Simulation summary

- tetragonal SiS2: HSE06 (remark: doubtful: it includes the strain energy of another functional's geometry) formation energy -0.7 eV/atom; vs experiment: SiS2 (Ibam): formation enthalpy = -0.8658 eV/atom (298 K)
- Ba2CrSbO6 (space group Fm-3m), +1.5% equibiaxial strain in (111), other strain components zero: HSE06 theoretical band gap 2.6 eV
- ordered Zr0.5Ti0.5 (space group P-3m1), m/n superlattice, m = 4, n = 4: r2SCAN volume 20 Å³/atom
- cubic perovskite CsCdCl3, +4.5% equibiaxial strain in (001): BLYP lowest optical phonon at the zone centre (negative if imaginary) -51.09 cm⁻¹
- ordered Hf1.5Ti0.5CN (space group P-6m2): vdW-DF-cx volume 11 Å³/atom
- VIrPb (space group F-43m): MN12-SX theoretical band gap 1.3 eV
- CrIr (space group Pmma): PET-OMAD-S (machine-learned potential) lowest optical phonon at the zone centre (negative if imaginary) 116.7 cm⁻¹
- BeLiVO4 (space group I-4), +0.75% equibiaxial strain in (100): r2SCAN+D3(BJ)-ATM theoretical band gap 4.0 eV
- ordered ZnSn0.5Si0.5As2 (space group I-42m), +0.8% equibiaxial strain in (001): r2SCAN energy relative to the unstrained cell 1.014 meV/atom, mean in-plane stress, positive in tension 0.860 GPa
- ordered Sn0.375Si0.625 (space group R3m): r2SCAN volume 25 Å³/atom
- Ta2MoSe4Te2 (space group P3m1): LDA (remark: doubtful: it includes the strain energy of another functional's geometry) formation energy -0.6 eV/atom
- γ′-Pt3Al, -3.6% equibiaxial strain in (001), other strain components zero: HSE06 lowest optical phonon at the zone centre (negative if imaginary) 125.3 cm⁻¹